First-principles data

SrGe4O9 [C2] | r2SCAN+rVV10 (remark: doubtful) | reciprocal of the direction-averaged inverse hole effective mass: 3.401 m0
Al4Se3SCl4 [P1] | revTPSS | reciprocal of the direction-averaged inverse hole effective mass: 1.576 m0
Na2MgZrSe4 [P2/m] | mTASK | reciprocal of the direction-averaged inverse hole effective mass: 0.574 m0
Mg4ZnS2Se3 [Imm2] | r²SCAN | reciprocal of the direction-averaged inverse hole effective mass: 0.609 m0
Cs2CaS2 [Ibam] | GGA-PBEsol | reciprocal of the direction-averaged inverse hole effective mass: 1.113 m0 | Hill-averaged shear modulus GH: 5.85 GPa | Hill Young's modulus EH: 16.01 GPa | Poisson's ratio (Voigt–Reuss–Hill average): 0.368 | longitudinal acoustic velocity (polycrystalline average): 2.883 km s⁻¹
K2AcYSe4 [P2/m] | GGA-PBEsol | reciprocal of the direction-averaged inverse hole effective mass: 0.503 m0 | Hill-averaged shear modulus GH: 21.39 GPa | Hill Young's modulus EH: 53.36 GPa | Poisson's ratio (Voigt–Reuss–Hill average): 0.247 | longitudinal acoustic velocity (polycrystalline average): 3.651 km s⁻¹
Ag3CuCl4 [I-42m] | GGA-PBEsol | reciprocal of the direction-averaged inverse hole effective mass: 0.744 m0
Al2BP2As [I-4m2] | GGA-PBEsol | reciprocal of the direction-averaged inverse hole effective mass: 0.288 m0 | Hill-averaged shear modulus GH: 53.96 GPa | Hill Young's modulus EH: 136.6 GPa | single-crystal elastic constant C11: 176.8 GPa | single-crystal elastic constant C12: 35.23 GPa
CdPb3Sn2Se4Te2 [C2] | r²SCAN | reciprocal of the direction-averaged inverse hole effective mass: 0.139 m0 | highest Γ-point phonon frequency of the simulation cell: 143.3 cm^-1
CsTaOCl4 [C2] | r2SCAN+D3(BJ)-ATM (remark: doubtful) | reciprocal of the direction-averaged inverse hole effective mass: 1.863 m0
Al2CO [R-3m] | GGA-PBEsol | reciprocal of the direction-averaged inverse hole effective mass: 0.618 m0 | Hill-averaged shear modulus GH: 127.9 GPa | Hill Young's modulus EH: 314.7 GPa | single-crystal elastic constant C11: 385.9 GPa | single-crystal elastic constant C12: 115.9 GPa
Zn4SeTe3 [I-42m] | GGA-PBEsol | reciprocal of the direction-averaged inverse hole effective mass: 0.189 m0 | Hill-averaged shear modulus GH: 25.14 GPa | Hill Young's modulus EH: 65.21 GPa | single-crystal elastic constant C11: 75.11 GPa | single-crystal elastic constant C12: 42.62 GPa